Calculated properties

the Sc3Te4(001) surface (C2/m) (12.6 Å thick) was studied in vdW-DF2 (remark: doubtful: it includes the strain energy of another functional's geometry), where its γ_surf equals 0.9 J/m2.